compound	space group	theory	refractive index at 589 nm (across c)	refractive index at 589 nm (along c)
Ba3Sr9Al4O16F4	P422	r2SCAN shifted to the HSE06 gap	1.80	1.78